compound & symmetry & case & theory & result \\
\hline
NiNb4Te4 & Pbam & - & r²SCAN+rVV10, from the Fermi surface & mean plasma frequency 1.79 eV \\
orthorhombic Y2InN & Cmcm & - & r²SCAN & shear modulus 65 GPa; Young's modulus 157 GPa \\
orthorhombic ScCoB4 & Pbam & - & phonons alone in PBEsol, at 300 K & mean free path of electrons at 300 K 6.2 nm \\
trigonal NaYMg4Se6 & P-3m1 & temperature: 300 & Boltzmann equation in PET-MAD, on a structure that the potential relaxed and DFT didn't & share of the lattice thermal conductivity that is tunnelling between modes at 300 K by the Boltzmann equation in a learned potential 2.00 %; share of the heat-carrying phonons' scattering that is by four-phonon collisions at 300 K by the Boltzmann equation in a learned potential 13.0 %; free path beyond which half of the heat is carried at 300 K by the Boltzmann equation in a learned potential 29.4 nm; lattice thermal conductivity along a at 300 K by the Boltzmann equation in a learned potential 7.88 W/(m K); lattice thermal conductivity along b at 300 K by the Boltzmann equation in a learned potential 7.88 W/(m K); lattice thermal conductivity along c at 300 K by the Boltzmann equation in a learned potential 2.49 W/(m K) \\